Calculated properties

MACE-MPA-0 (machine-learned potential) run on tetragonal RuAl2 in I4/mmm, -0.5% uniaxial strain along [100] finished: cell volume per atom = 13.8 A^3/atom
PET-MAD-S 1.6 (machine-learned potential) run on Hf2PtNiGe2 in P-4m2, +2% biaxial strain in the (001) plane, other dimensions held finished: energy relative to the unstrained structure = 13.65 meV atom⁻¹, average in-plane stress (tensile positive) = 5.848 GPa
LDA run on trigonal ordered GaTe0.25Se0.5S0.25 in P3m1 finished: cell volume per atom = 24.0 A^3/atom
PBEsol run on rhombohedral ordered CoGe0.25Si0.75 in R3, +1% uniaxial strain along [0001] (remark: without LO-TO splitting) finished: highest-frequency Γ mode without LO–TO splitting = 426 cm^-1
PET-OMAD-S (machine-learned potential) run on tetragonal ZrNbCN in P4mm finished: cell volume per atom = 11.5 A^3/atom
LDA run on tetragonal ordered PbSn0.5Ge0.5 in P-4m2, -3% uniaxial strain along [110], other dimensions held finished: density of states N(E) averaged over approximately E_F ± 0.2 eV = 0.127 states/eV per atom, energy relative to the unstrained structure = 5.769 meV atom⁻¹, uniaxial tensile stress (negative in compression) = -1.981 GPa
HSE06@PBE run on CsKClI in R3m, +1.12% shear strain between [1-100] and [0001] finished: calculated minimum vertical band gap = 4.707 eV
PBE+D3(BJ) run on trigonal LiBaGaF6 in P-31m (remark: doubtful: it includes the strain energy of another functional's geometry) finished: E − E(P-31c ordering) = 302.9 meV atom⁻¹
r2SCAN run on BaAl2HfO6 in R32 finished: calculated E_g = 3.61 eV
LDA run on Si finished: Hill-averaged shear modulus G_H = 62.55 GPa, Hill Young's modulus E_H = 154.3 GPa, elastic stiffness c11 = 160.2 GPa, elastic stiffness c12 = 64.77 GPa, elastic stiffness c44 = 74.95 GPa [experimental value: shear modulus 66.2 GPa, Young's modulus 160 GPa (298 K), C11 165.8 GPa (cubic, 298 K), C12 64 GPa (single crystal, 300 K), C44 80 GPa (cubic, single crystal, 298 K, adiabatic)]
PW91 run on Li2Cu4BiAsO8 in P4mm (remark: doubtful) finished: density of states N(E) averaged over approximately E_F ± 0.4 eV = 0.360 states/eV per atom
PBEsol run on tetragonal ordered In0.5Al0.5P in P-4m2, -3% uniaxial strain along [001] finished: m_e* = 0.26 m₀